Formula  Space group  Case  Functional  Remark  Result
Ca2CuO3  Immm  -  PBEsol+D3  -  D(E) averaged from about 0.2 eV below to about 0.2 eV above EF 0.119 states/eV per atom
TiReSe3Te  P3m1  at a pressure of 6 GPa  vdW-DF  -  D(E) averaged from about 0.2 eV below to about 0.2 eV above EF 0.720 states/eV per atom
BaLaTi2O6  Fm-3m  -  LDA  -  D(E) averaged from about 0.2 eV below to about 0.2 eV above EF 0.246 states/eV per atom; Hill-averaged shear modulus GH 112.6 GPa; isotropic Young's modulus in the Voigt–Reuss–Hill (VRH) scheme 286.1 GPa; elastic stiffness constant C11 378.4 GPa; elastic stiffness constant C12 122.0 GPa; elastic stiffness constant C44 103.3 GPa
Cu2Mn2AsSb  P4mm  -  PBE  not the ground state  D(E) averaged from about 0.2 eV below to about 0.2 eV above EF 0.632 states/eV per atom; spin polarization near the Fermi level -26.24 %; largest local spin magnetic moment μ_spin 2.209 μB
Pt2Pd3RuSi3  Pm  -2.25% uniaxial strain along [100]  PBEsol  -  D(E) averaged from about 0.2 eV below to about 0.2 eV above EF 0.402 states/eV per atom; E_strain 2.863 meV/atom; uniaxial stress (tension positive) -2.797 GPa
Hf3Ru2CoAs3  Amm2  +1.5% biaxial strain in the (001) plane, other dimensions held  WC  -  D(E) averaged from about 0.2 eV below to about 0.2 eV above EF 0.517 states/eV per atom
AgCuPtSn  F-43m  -  PW91  -  D(E) averaged from about 0.2 eV below to about 0.2 eV above EF 0.364 states/eV per atom; ⟨vF⟩ 9.125 10⁵ m/s
half-Heusler MgAuSn  F-43m  -  LDA  -  D(E) averaged from about 0.2 eV below to about 0.2 eV above EF 0.332 states/eV per atom; ⟨vF⟩ 10.21 10⁵ m/s
CoB  Pnma  at a pressure of 20 GPa  SCAN  doubtful  D(E) averaged from about 0.2 eV below to about 0.2 eV above EF 0.132 states/eV per atom
TiTaC2  C2/m  uniaxial [001] strain of +2.25%, laterally clamped  TPSS  -  D(E) averaged from about 0.2 eV below to about 0.2 eV above EF 0.296 states/eV per atom
PdTa2S5Se  -  2D form, +3% uniaxial strain along the shortest lattice vector, other dimensions fixed  PBEsol  -  D(E) averaged from about 0.2 eV below to about 0.2 eV above EF 0.159 states/eV per atom; E_strain 9.141 meV/atom; σ2D (uniaxial, tensile positive) 2.889 N/m
HfZrC2  R-3m  biaxially strained by +2.4% in the (11-20) plane  r2SCAN  -  D(E) averaged from about 0.2 eV below to about 0.2 eV above EF 0.128 states/eV per atom
CaMoO2S  P4/mmm  -  r2SCAN  -  D(E) averaged from about 0.2 eV below to about 0.2 eV above EF 0.430 states/eV per atom
MnGaAlS4  -  2D form, uniaxial strain εyy = +3%, y in-plane and ⊥ shortest lattice vector  PBEsol  -  D(E) averaged from about 0.2 eV below to about 0.2 eV above EF 0.245 states/eV per atom; spin polarization near the Fermi level 21.21 %; largest local spin magnetic moment μ_spin 3.969 μB
LiCuBi2S6  R3  +2.4% biaxial strain in the (0001) plane, other dimensions held  PBEsol  -  D(E) averaged from about 0.2 eV below to about 0.2 eV above EF 0.722 states/eV per atom; E_strain 8.736 meV/atom; mean in-plane stress (negative in compression) 2.730 GPa
C15 KBi2  -  -  LDA  doubtful  D(E) averaged from about 0.2 eV below to about 0.2 eV above EF 0.605 states/eV per atom
L1₁-ordered PtCu  -  biaxially strained by +0.5% in the (0001) plane  r2SCAN  doubtful  D(E) averaged from about 0.2 eV below to about 0.2 eV above EF 0.396 states/eV per atom
Ta2WMoC4  Amm2  -  r2SCAN  -  D(E) averaged from about 0.2 eV below to about 0.2 eV above EF 0.600 states/eV per atom
AgTaW2  Cmm2  -  WC  -  D(E) averaged from about 0.2 eV below to about 0.2 eV above EF 0.587 states/eV per atom; ⟨vF⟩ 4.938 10⁵ m/s
PtPdNi2Si4  Pm  -1% biaxial strain in the (100) plane  PBE  -  D(E) averaged from about 0.2 eV below to about 0.2 eV above EF 0.270 states/eV per atom; E_strain 2.480 meV/atom; mean in-plane stress (negative in compression) -2.788 GPa
RuVO4  Cmmm  -  PBE  -  D(E) averaged from about 0.2 eV below to about 0.2 eV above EF 0.633 states/eV per atom
ZnWO3  R-3c  +1% uniaxial strain along [11-20]  PBEsol  -  D(E) averaged from about 0.2 eV below to about 0.2 eV above EF 0.406 states/eV per atom; E_strain 0.756 meV/atom; uniaxial stress (tension positive) 2.554 GPa
Si5C  I-4m2  uniaxial strain ∥ [001]: +2%  PBEsol  -  D(E) averaged from about 0.2 eV below to about 0.2 eV above EF 0.081 states/eV per atom
SnHgS2  P4/mmm  -  vdW-DF-C09  -  D(E) averaged from about 0.2 eV below to about 0.2 eV above EF 0.217 states/eV per atom